Calculated properties

1. (11-20)-plane 180° domain wall of wz-Al0.750Ga0.250N, armchair inversion domain boundary, single random configuration of 240 sites: LDA on r²SCAN+rVV10 geometries (remark: not checked against measurements) γDW 334 mJ/m², mean domain-wall motion barrier (rigid planar wall, one step) 300 mJ/m²
2. zincblende SiGe (F-43m), Y atom occupying a Si lattice site, alloy with ordered site occupancy, spin-only moment 1 μ_B at charge state 0, 0 μ_B at charge state -1: DD-r²SCAN (remark: from an extrapolated curve; such barriers missed their lab check, and real ones can be far lower) classical thermal barrier for hole capture from the 1D configuration-coordinate model, starting charge state -1 0.09 eV
3. low-density a-InGaZnO4 (ρ = 4.75 g/cm³), O atom (bonded to 2 In and 2 Zn; 3.48 Å from the defect) at an O vacancy (charge +2; the missing O was bonded to 3 In and 1 Ga; nearest metals In at 2.0 Å, Ga at 2.2 Å, In at 2.4 Å, In at 2.8 Å and Zn at 3.5 Å): r²SCAN (remark: such values missed their lab check; a learned potential made the glass) oxygen-17 quadrupolar coupling C_Q 3.18 MHz, EFG asymmetry parameter η 0.01
4. silicon-doped tetragonal HfO2 (space group P42/nmc) with clustered, neighbouring dopants occupying 12.5% of the cation sites, relaxed lattice, Hf28Si4O64 simulation cell: r²SCAN+rVV10 (remark: not checked against measurements; the tetragonal cell is distorted, and is tetragonal only on average) average high-frequency dielectric constant ε∞ 4.56
5. an O vacancy in amorphous In-Ga-Zn oxide (In:Ga:Zn = 1:4:1), mean over 4 sites with 2 Ga + 1 Zn around the O site, Fermi level at the conduction band minimum, against ½O2: HSE (remark: a learned potential made the glass; not checked against measurements; some of its traps are shallow in r2SCAN, and may ionise in a larger cell) E^f (q = 0) 3.80 eV
6. e + TiF(NH3) → NH3 + TiF+ + 2e (dissociative ionization, gas phase): CCSD(T)//ωB97X-D3(BJ) (remark: not checked against measurements; a ground state's spin is unsure) thermodynamic energy threshold E_thr at 0 K 7.87 eV
7. α-cristobalite SiO2(101) with 4.9 single silanols per nm², reaction O-SiH(NMe2)2* → O-SiH(NMeCH2)* + HNMe2 (hydrogen transfer between ligands; following O-H* + SiH(NMe2)3 → O-SiH(NMe2)2* + HNMe2; the grafted Si is bonded to one O of the surface), 1.63 nm² cell: HSE06-D3(BJ)//r²SCAN+rVV10 (remark: not checked against measurements; other bonds change too) energy of reaction to the separated products 2.59 eV, reaction energy to the adsorbed products, before desorption 1.42 eV, energy cost of desorbing the gaseous product from the surface 1.17 eV
8. reaction Mo((CH3)3CN)2(N(CH3)2)2(NH2)* + H* → Mo((CH3)3CN)2(N(CH3)2)(NH2)* + HN(CH3)2* on Mo/N-terminated β-Mo2N(001): r²SCAN+rVV10//rev-vdW-DF2 (remark: the same calculation in rev-vdW-DF2 missed its lab check) activation energy Ea (reference: reactants adsorbed separately) 1.37 eV